Within r2SCAN+rVV10, the 121Sb Mössbauer effect in orthorhombic Hf2Sb2S7 (Imm2, no. 44) is found to have a Sb Mössbauer isomer shift with respect to InSb of -4.50 mm/s, a Sb quadrupole coupling constant of 9.67 mm/s, a Vzz at the Sb nucleus of -22.1 ×10²¹ V/m² and a Sb-site field-gradient asymmetry parameter of 0.48. The 121Sb Mössbauer effect in tetragonal ScRuSbO6 (P4_2nm, no. 102) was studied in DFT (r2SCAN), where its Sb Mössbauer isomer shift with respect to InSb equals 7.08 mm/s, its Sb quadrupole coupling constant equals -2.86 mm/s, its Vzz at the Sb nucleus equals 6.53 ×10²¹ V/m² and its Sb-site field-gradient asymmetry parameter equals 0.19. The 121Sb Mössbauer effect in tetragonal MgTiPd2Sb2 (I-42d, no. 122) was studied in DFT (r2SCAN), where its Sb Mössbauer isomer shift with respect to InSb equals 1.92 mm/s, its Sb quadrupole coupling constant equals 1.70 mm/s, its Vzz at the Sb nucleus equals -3.88 ×10²¹ V/m² and its Sb-site field-gradient asymmetry parameter equals 0.57. The 121Sb Mössbauer spectrum of Sr4Sb2N (I4/mmm) was studied in r2SCAN+rVV10, where its Sb Mössbauer isomer shift with respect to InSb equals 1.26 mm/s, its Sb quadrupole coupling constant equals 0.74 mm/s, its Vzz at the Sb nucleus equals -1.68 ×10²¹ V/m² and its Sb-site field-gradient asymmetry parameter equals 0.00. The 121Sb Mössbauer spectrum of SrSb2F12 (C2) was studied in r2SCAN+rVV10, where its Sb Mössbauer isomer shift with respect to InSb equals 9.80 mm/s, its Sb quadrupole coupling constant equals -2.23 mm/s, its Vzz at the Sb nucleus equals 5.08 ×10²¹ V/m² and its Sb-site field-gradient asymmetry parameter equals 0.25. The 121Sb Mössbauer spectrum of Rh2PdSb (P4/mmm) was studied in DFT (r2SCAN), where its Sb Mössbauer isomer shift with respect to InSb equals 1.41 mm/s, its Sb quadrupole coupling constant equals 1.85 mm/s, its Vzz at the Sb nucleus equals -4.22 ×10²¹ V/m² and its Sb-site field-gradient asymmetry parameter equals 0.00. Within r2SCAN+rVV10, the 121Sb Mössbauer spectrum of C4H6AgF6N2Sb (P21/c) is found to have a Sb Mössbauer isomer shift with respect to InSb of 9.80 mm/s, a Sb quadrupole coupling constant of 0.83 mm/s, a Vzz at the Sb nucleus of -1.88 ×10²¹ V/m² and a Sb-site field-gradient asymmetry parameter of 0.16. The 121Sb Mössbauer effect in orthorhombic Pt2Sb (Cmc2_1, no. 36) was studied in DFT (r2SCAN), where its Sb Mössbauer isomer shift with respect to InSb equals 0.14 mm/s, its Sb quadrupole coupling constant equals 1.01 mm/s, its Vzz at the Sb nucleus equals 2.31 ×10²¹ V/m² and its Sb-site field-gradient asymmetry parameter equals 0.98. The 121Sb Mössbauer spectrum of Eu4Sb2O (I4/mmm) was studied in r2SCAN+rVV10, where its Sb Mössbauer isomer shift with respect to InSb equals 1.68 mm/s, its Sb quadrupole coupling constant equals 2.01 mm/s, its Vzz at the Sb nucleus equals -4.58 ×10²¹ V/m² and its Sb-site field-gradient asymmetry parameter equals 0.00. The 121Sb Mössbauer effect in orthorhombic Ca4SbNSe (Cmcm, no. 63) was studied in r2SCAN+rVV10, where its Sb Mössbauer isomer shift with respect to InSb equals 1.86 mm/s, its Sb quadrupole coupling constant equals 3.38 mm/s, its Vzz at the Sb nucleus equals -7.72 ×10²¹ V/m² and its Sb-site field-gradient asymmetry parameter equals 0.20. The 121Sb Mössbauer spectrum of Y6Si2SbTe3 (C2/m) was studied in r2SCAN+rVV10, where its Sb Mössbauer isomer shift with respect to InSb equals 1.59 mm/s, its Sb quadrupole coupling constant equals -0.65 mm/s, its Vzz at the Sb nucleus equals 1.49 ×10²¹ V/m² and its Sb-site field-gradient asymmetry parameter equals 0.86. Within DFT (r2SCAN), the 121Sb Mössbauer effect in hexagonal Ti5GeSb3 (P6_3/mcm, no. 193) is found to have a Sb Mössbauer isomer shift with respect to InSb of 1.81 mm/s, a Sb quadrupole coupling constant of 3.69 mm/s, a Vzz at the Sb nucleus of -8.41 ×10²¹ V/m² and a Sb-site field-gradient asymmetry parameter of 0.96. The 121Sb Mössbauer spectrum of LiBaGaSb2 (I-4m2) was studied in r2SCAN+rVV10, where its Sb Mössbauer isomer shift with respect to InSb equals 0.39 mm/s, its Sb quadrupole coupling constant equals 12.28 mm/s, its Vzz at the Sb nucleus equals -28.0 ×10²¹ V/m² and its Sb-site field-gradient asymmetry parameter equals 0.42. Within r2SCAN+rVV10, the 121Sb Mössbauer effect in monoclinic Ag2AuSbTe4 (P2/m, no. 10) is found to have a Sb Mössbauer isomer shift with respect to InSb of -5.31 mm/s, a Sb quadrupole coupling constant of -0.61 mm/s, a Vzz at the Sb nucleus of 1.40 ×10²¹ V/m² and a Sb-site field-gradient asymmetry parameter of 0.39. The 121Sb Mössbauer effect in monoclinic In4SbS8 (Cm, no. 8) was studied in r2SCAN+rVV10, where its Sb Mössbauer isomer shift with respect to InSb equals -3.26 mm/s, its Sb quadrupole coupling constant equals 8.21 mm/s, its Vzz at the Sb nucleus equals -18.7 ×10²¹ V/m² and its Sb-site field-gradient asymmetry parameter equals 0.15. Within DFT (r2SCAN), the 121Sb Mössbauer spectrum of Ni2IrSb6 (P-31m) is found to have a Sb Mössbauer isomer shift with respect to InSb of -0.48 mm/s, a Sb quadrupole coupling constant of -8.23 mm/s, a Vzz at the Sb nucleus of 18.8 ×10²¹ V/m² and a Sb-site field-gradient asymmetry parameter of 0.27. The 121Sb Mössbauer effect in trigonal CsRbCd2Sb2 (P-3m1, no. 164) was studied in r2SCAN+rVV10, where its Sb Mössbauer isomer shift with respect to InSb equals 0.89 mm/s, its Sb quadrupole coupling constant equals 8.05 mm/s, its Vzz at the Sb nucleus equals -18.4 ×10²¹ V/m² and its Sb-site field-gradient asymmetry parameter equals 0.00. The 121Sb Mössbauer effect in hexagonal Zr4SnSbN2 (P-6m2, no. 187) was studied in DFT (r2SCAN), where its Sb Mössbauer isomer shift with respect to InSb equals 0.83 mm/s, its Sb quadrupole coupling constant equals 5.26 mm/s, its Vzz at the Sb nucleus equals -12.0 ×10²¹ V/m² and its Sb-site field-gradient asymmetry parameter equals 0.00. The 121Sb Mössbauer effect in tetragonal Pd5GeSb (P4/mmm, no. 123) was studied in DFT (r2SCAN), where its Sb Mössbauer isomer shift with respect to InSb equals 0.97 mm/s, its Sb quadrupole coupling constant equals -1.13 mm/s, its Vzz at the Sb nucleus equals 2.59 ×10²¹ V/m² and its Sb-site field-gradient asymmetry parameter equals 0.00. Within DFT (r2SCAN), the 121Sb Mössbauer effect in cubic Au4BiSb3 (Pm-3m, no. 221) is found to have a Sb Mössbauer isomer shift with respect to InSb of -2.18 mm/s, a Sb quadrupole coupling constant of 0.55 mm/s, a Vzz at the Sb nucleus of -1.26 ×10²¹ V/m² and a Sb-site field-gradient asymmetry parameter of 0.00. Within DFT (r2SCAN), the 121Sb Mössbauer spectrum of BiGaSbO6 (P-31c) is found to have a Sb Mössbauer isomer shift with respect to InSb of 7.88 mm/s, a Sb quadrupole coupling constant of -2.13 mm/s, a Vzz at the Sb nucleus of 4.86 ×10²¹ V/m² and a Sb-site field-gradient asymmetry parameter of 0.00. Within r2SCAN+rVV10, the 121Sb Mössbauer effect in tetragonal Ag2AuSbSe4 (I-4, no. 82) is found to have a Sb Mössbauer isomer shift with respect to InSb of -0.68 mm/s, a Sb quadrupole coupling constant of -0.48 mm/s, a Vzz at the Sb nucleus of 1.10 ×10²¹ V/m² and a Sb-site field-gradient asymmetry parameter of 0.00. The 121Sb Mössbauer effect in tetragonal Sr4SbPO (I4mm, no. 107) was studied in r2SCAN+rVV10, where its Sb Mössbauer isomer shift with respect to InSb equals 1.67 mm/s, its Sb quadrupole coupling constant equals 1.54 mm/s, its Vzz at the Sb nucleus equals -3.51 ×10²¹ V/m² and its Sb-site field-gradient asymmetry parameter equals 0.00. The 121Sb Mössbauer effect in trigonal BaCd2SbP (P3m1, no. 156) was studied in r2SCAN+rVV10, where its Sb Mössbauer isomer shift with respect to InSb equals 0.93 mm/s, its Sb quadrupole coupling constant equals -0.95 mm/s, its Vzz at the Sb nucleus equals 2.17 ×10²¹ V/m² and its Sb-site field-gradient asymmetry parameter equals 0.00.